First-principles data

Q: What does r2SCAN on HSE06 geometries give for a vacancy of Si next to interstitial O in diamond cubic Si [Fd-3m] (charge +1, spin 1/2, about C2v symmetry, nucleus: Si with 4 Si at 2.35 to 2.38 Å, 3.63 Å from the atom with the most spin, mean of 2 alike)?
A: The net spin on the atom (in its Voronoi cell) is 0.015 electrons.